DFT results

[r²SCAN] PtIrSr2C2 (space group Pmmm): lattice constant a = 3.844 Å, lattice constant b = 3.828 Å, lattice constant c = 8.118 Å, density = 8.153 g/cm³, mean distance to the nearest neighbour = 2.200 Å, mean distance from C to its 2 nearest neighbours = 1.918 Å
[r²SCAN] AlCuMg (space group Imma): lattice constant a = 5.132 Å, lattice constant b = 5.209 Å, lattice constant c = 6.988 Å, density = 4.083 g/cm³, mean distance to the nearest neighbour = 2.645 Å, mean distance from Cu to its 12 nearest neighbours = 2.765 Å
[r²SCAN] AlInZn (space group P4/nmm): lattice constant a = 4.014 Å, lattice constant c = 7.062 Å, density = 6.047 g/cm³, mean distance to the nearest neighbour = 2.697 Å, mean distance from In to its 13 nearest neighbours = 3.181 Å
[r²SCAN] Pt2ZnNb (space group P4/mmm): lattice constant a = 2.801 Å, lattice constant c = 3.949 Å, density = 14.70 g/cm³, mean distance to the nearest neighbour = 2.796 Å, mean distance from Nb to its 12 nearest neighbours = 2.798 Å, mean distance from Zn to its 12 nearest neighbours = 2.798 Å